First-principles data

HSE gives Ti5NbAl2C4 (P3m1) an energy of formation of -0.9 eV/atom. In the lab, unstrained HfB2 (P6/mmm) shows a density of 11.21 g/cm³. In the lab, unstrained HfB2 (hexagonal, P6/mmm) shows a = 3.142, c = 3.476 Å. r²SCAN gives AlB2-type HfB2 (P6/mmm) (+2% uniaxial strain along [1-100]) a lattice constant a of 3.182 Å, a lattice constant c of 3.463 Å, a density of 11.06 g/cm³, a mean distance to the nearest neighbour of 2.048 Å, a shortest distance from Hf to its first shell of neighbours of 2.512 Å and a longest distance from Hf to its first shell of neighbours of 2.530 Å. HSE gives TaPd2Al (P4/mmm) ((001) biaxial strain, ε = -1%) a density of states within about 0.2 eV of the Fermi level of 0.463 states/eV per atom, a mean Fermi velocity of 6.520 10⁵ m/s, an energy relative to the unstrained cell of 2.947 meV/atom and a mean in-plane stress, positive in tension of -2.690 GPa. HSE gives Sr3Sc2O5S (P4/mmm) a computed band gap of 4.7 eV.